DFT results

With rev-vdW-DF2, we obtain for the reaction Al(CH3CH(CH2)CH3)Cl2* → AlCl2* + CH3CH(CH2)CH3* on Al-terminated RuAl(100) a length of the breaking Al-C bond in the transition state of 3.76 Å, a modulus of the imaginary harmonic frequency of the transition structure on a rigid slab of 130 cm-1, a net Bader charge on the adsorbate in the activated complex of -0.60 e and a zero-point vibrational energy correction to the forward reaction barrier of -0.06 eV.